| Formula | Symmetry | System | Theory | Result |
|---|---|---|---|---|
| Heusler ScCu₂In | No. 225 | - | DFT (r2SCAN) | electron-phonon resistivity at 300 K 14 uOhm cm |
| monoclinic tricalcium tungstate (Ca₃WO₆) | No. 14 | free carriers (electrons) | HSE06 + SOC | S (600 K, doping 1e+18 cm⁻³) -678 μV/K; S (600 K, doping 1e+19 cm⁻³) -481 μV/K; S (600 K, doping 1e+20 cm⁻³) -292 μV/K; S (600 K, doping 1e+21 cm⁻³) -140 μV/K |
| rhombohedral cadmium sulfide (CdS) | No. 160 | - | r²SCAN+rVV10 and r²SCAN | electron Fröhlich parameter α_e 0.531; polaron binding energy E_pol (electron) 20 meV; electron-polaron mass m_pol 0.17 m_0; valence-band Fröhlich constant 1.27; binding energy of the hole polaron 48 meV; h⁺ polaron eff. mass 1.3 m_0 |
| rhombohedral FeGaF₆ | No. 148 | - | r²SCAN+U | shortest Ga–F bond length 1.89 Å; shortest Fe–F bond length 1.94 Å |